HSE06 gives a (11-20) slab of PdSn in P6₃/mmc (4.1 Å film) (remark: doubtful: it includes the strain energy of another functional's geometry) a specific surface energy of 0.99 J m⁻².
r2SCAN predicts that a (100) slab of GaAl₂PSb₂ in Imm2 (8.4 Å film) has a specific surface energy of 0.64 J m⁻².
PET-MAD-S 1.6 (machine-learned potential) gives a (110) slab of ScZrZn₂ in Fm-3m (9.3 Å film) a specific surface energy of 1.61 J m⁻².
r2SCAN predicts that the (100) surface of CsCuSe in Cmcm (5.4 Å film) has a specific surface energy of 0.24 J m⁻².
PBEsol predicts that the (110) surface of BaLa8Ir4 in C2/m (12.3 Å film) has a specific surface energy of 0.91 J m⁻².
LDA predicts that a (100) slab of Cu₅Zn₂Al in I4/mmm (3.7 Å film) (remark: doubtful: it includes the strain energy of another functional's geometry) has a specific surface energy of 2.12 J m⁻².
PBEsol gives a (100) slab of LaCu₂InGe in P4/nmm (6.4 Å film) a specific surface energy of 1.31 J m⁻².
HSE06 gives a (0001) slab of Mn in P6₃/mmc (5.9 Å film) (remark: doubtful: it includes the strain energy of another functional's geometry) a specific surface energy of 3.33 J m⁻².
vdW-DF-cx gives a (11-20) slab of BaPdO₃ in P6₃mc (5.7 Å film) (remark: doubtful: it includes the strain energy of another functional's geometry) a specific surface energy of 0.96 J m⁻².
PET-OMat-S (machine-learned potential) predicts that a (100) slab of HfNb₂Si₂ in P4/mbm (13.6 Å film) has a specific surface energy of 2.39 J m⁻².
PET-OMat-S (machine-learned potential) gives a (100) slab of BaZnIn₃ in I4mm (7.1 Å film) a specific surface energy of 0.52 J m⁻².
mBEEF predicts that a (10-10) slab of Mg₃TiRh₄ in R-3m (6.3 Å film) (remark: doubtful: it includes the strain energy of another functional's geometry) has a specific surface energy of 2.05 J m⁻².
PBEsol predicts that a (100) slab of CrPd₈ in I4/mmm (8.2 Å film) (remark: not the ground state) has a specific surface energy of 2.07 J m⁻².
PBEsol gives a (001) slab of Ti₃Cu₂Al₄ in C2/m (6.8 Å film) a specific surface energy of 1.87 J m⁻².
HSE06 predicts that a (001) slab of ZrMoGe in Pnma (8.3 Å film) (remark: doubtful: it includes the strain energy of another functional's geometry) has a specific surface energy of 2.44 J m⁻².
PBEsol predicts that a (010) slab of AuCuNi₃Sn₂ in Cm (9.8 Å film) has a specific surface energy of 1.28 J m⁻².
HISS gives a (11-20) slab of PdNi₅ in P-6m2 (3.8 Å film) (remark: doubtful: it includes the strain energy of another functional's geometry) a specific surface energy of 1.17 J m⁻².
r2SCAN predicts that a (10-10) slab of YNb₂B₆ in P6/mmm (4.7 Å film) has a specific surface energy of 3.85 J m⁻².
r2SCAN predicts that a (100) slab of Pd₅Se in C2/m (7.7 Å film) has a specific surface energy of 0.67 J m⁻².
PBEsol gives a (11-20) slab of Sr₂CuSi in R3m (6.2 Å film) a specific surface energy of 0.74 J m⁻².
optPBE-vdW predicts that a (010) slab of Sc₇Co₂Se₂ in Imm2 (13.8 Å film) (remark: doubtful: it includes the strain energy of another functional's geometry) has a specific surface energy of 1.83 J m⁻².
r2SCAN+SOC gives a (101) slab of Ti₅ZnSb₂ in I4/mcm (6.9 Å film) (remark: doubtful: it includes the strain energy of another functional's geometry) a specific surface energy of 1.66 J m⁻².
PBEsol predicts that a (100) slab of NaCoNi₂O₆ in C2/m (9.3 Å film) has a specific surface energy of 1.31 J m⁻².
PBEsol gives a (001) slab of PtBiSe in P2₁3 (9.7 Å film) a specific surface energy of 0.55 J m⁻².
HSE06 predicts that a (110) slab of Ag₄Cu in P4/mmm (8.0 Å film) (remark: doubtful: it includes the strain energy of another functional's geometry) has a specific surface energy of 0.90 J m⁻².
r2SCAN+SOC predicts that the (001) surface of TiW2 in I4/mmm (14.2 Å film) has a specific surface energy of 4.59 J m⁻².
vdW-DF3-opt1 gives a (110) slab of Y₅Zn in P4/mmm (10.0 Å film) (remark: doubtful: it includes the strain energy of another functional's geometry) a specific surface energy of 1.11 J m⁻².
PBEsol gives a (100) slab of Zr₅NO₂ in C2/c (10.1 Å film) a specific surface energy of 2.27 J m⁻².
PBEsol gives a (110) slab of Cu₂HgSiSe₂Te₂ in Fmm2 (14.8 Å film) a specific surface energy of 0.47 J m⁻².
LDA predicts that a (111) slab of Cs₂TcBr₆ in Fm-3m (12.1 Å film) (remark: doubtful: it includes the strain energy of another functional's geometry) has a specific surface energy of 0.14 J m⁻².
HISS predicts that the (100) surface of MnPdNiGa in I-4m2 (3.8 Å film) (remark: doubtful: it includes the strain energy of another functional's geometry) has a specific surface energy of 1.40 J m⁻².
SCAN+rVV10 predicts that the (010) surface of IrSb2 in P21/c (13.1 Å film) (remark: doubtful: it includes the strain energy of another functional's geometry) has a specific surface energy of 1.44 J m⁻².